| formula | symmetry | system | theory | remark | result |
|---|---|---|---|---|---|
| Hf-Nb-Ag compound Hf2NbAg | P4/mmm, tetragonal | neutral Nb vacancy, 32-atom simulation cell, with respect to the elemental phases | DFT (PBEsol) | - | formation energy E_f 2.03 eV |
| Ra2AsI | R-3m | neutral I interstitial, 28-atom cell | rev-vdW-DF2 | doubtful: differences from other cells or methods may come from unequal k-meshes, smearings or other settings | maximum local spin moment 0.270 Bohr magnetons |
| Ni8Pd2AlGa5 | I4/mmm | - | PET-OMat-S (machine-learned potential) | - | polycrystalline transverse sound velocity 2.607 km/s; θ_D^el 375.7 K |
| Zr-Nb-Cu compound Zr3NbCu2 | P4/mmm, tetragonal | neutral Nb vacancy, 24-atom simulation cell, with respect to the elemental phases | PET-MAD-S 1.6 (machine-learned potential) | - | formation energy E_f 1.35 eV |
| barium lanthanum silver sulfide (BaLaAgS3) | P21/m, monoclinic | neutral S vacancy (6-fold site), 24-atom simulation cell, with respect to the elemental phases | DFT (PBEsol) | - | formation energy E_f 3.43 eV |
| Mg2Pd3Zn4 | C2/m | (001) surface, 15.0 Å film | EV93 | - | workfunction 3.89 eV |
| scandium manganese gallium carbide (Sc2Mn2Ga2C) | C2/m, monoclinic | (100) slab, 8.7 Å thick layer | hybrid DFT (HSE06) | - | net magnetization 1.11 μB/atom |
| VFeGa | I4mm | (110) surface, 10.0 Å film | hybrid DFT (HSE06) | - | D(E) averaged from about 0.2 eV below to about 0.2 eV above E_F 0.505 states/eV per atom |
| Ta-Zn-Al compound Ta2Zn3Al3 | Pmmm, orthorhombic | neutral Zn vacancy (next to 4 Al, 4 Ta and 4 Zn), 32 atoms/cell | r²SCAN+rVV10 | - | D(E) averaged from about 0.4 eV below to about 0.4 eV above E_F 0.276 states/eV per atom |
| manganese germanide (Mn3Ge) | P63/mmc, hexagonal | (10-11) slab, 9.0 Å thick layer | DFT (r2SCAN) | - | net magnetization 2.84 μB/atom |
| La2Rh3CuAl4 | P-4m2 | Mn substituting for Cu, 1 in 4 | DFT (PBEsol) | - | D(E) averaged from about 0.4 eV below to about 0.4 eV above E_F 0.734 states/eV per atom; electron spin polarization in an energy window around E_F -4.00 %; M_tot per cell 1.838 Bohr magnetons; maximum local spin moment 2.661 Bohr magnetons |
| hafnium chromium nitride (Hf2CrN3) | I4/mmm, tetragonal | - | HSEsol | - | net magnetization 0.49 μB/atom |
| Sr-Mg-Zn-Ga compound SrMgZnGa2 | I-4m2, tetragonal | - | MACE-MPA-0 (machine-learned potential) | - | mean atomic volume 22.8 Å³/atom |
| K2CO3 | P21/c, monoclinic | neutral O vacancy (site 3 of 3), 24 atoms/cell | HLE17 | - | computed largest gap near E_F 3.698 eV; computed ε(lowest unoccupied) − ε(highest occupied) 3.698 eV |
| Cu2AgInP2O8 | C2/m, monoclinic | - | hybrid DFT (HSE06) | - | formation enthalpy -1.64 eV per atom |
| Au-Mg-In compound Au8MgIn15 | F-43m, cubic | - | r²SCAN+SOC | doubtful | D(E) averaged from about 0.4 eV below to about 0.4 eV above E_F 0.292 states/eV per atom |
| HfTa2SiGe | Pmc21, orthorhombic | - | MS2 | - | D(E) averaged from about 0.4 eV below to about 0.4 eV above E_F 0.315 states/eV per atom |
| LaYBi2 | R-3m | - | DFT (PBEsol) | - | elastic tensor component C13 44.21 GPa; elastic tensor component C33 79.19 GPa; elastic tensor component C44 46.79 GPa; Hill-averaged Poisson ratio 0.273; polycrystalline P-wave velocity 3.423 km/s; polycrystalline transverse sound velocity 1.912 km/s |
| Mg4Pt2PdAu | R-3m | Cu substituting for Pt, 1 in 8 | DFT (r2SCAN) | - | D(E) averaged from about 0.4 eV below to about 0.4 eV above E_F 0.314 states/eV per atom |
| sodium zirconium chloride (Na2ZrCl6) | R-3, rhombohedral | isolated sheet, 1-layer slab | evGW0@r²SCAN | - | computed smallest direct gap 8.299 eV |
| K3H2F | Immm | - | hybrid DFT (HSE06) | - | a-axis lattice constant 3.922 Å; b-axis length 5.544 Å; unit-cell parameter c 11.80 Å; ρ_calc 1.790 g cm⁻³; ⟨d_NN⟩ 2.744 Å; mean nearest-neighbour (NN) distance of potassium for a coordination number of 6 2.776 Å |
| Cs-Au-Bi compound Cs2AuBi | Cmcm, orthorhombic | neutral native Cs interstitial, 32 atoms/cell | BEEF-vdW | - | computed largest gap near E_F 0.674 eV; computed ε(lowest unoccupied) − ε(highest occupied) 0.000 eV |
| magnesium cadmium telluride (MgCd2Te3) | Cc, monoclinic | - | PET-OMat-S (machine-learned potential) | - | mean atomic volume 35.7 Å³/atom |
| La-Pd-Zn compound La3PdZn | - | (110)-oriented slab, around 10 Å in thickness, indices relative to the ordered structure's axes | DFT (r2SCAN) | - | workfunction 2.81 eV |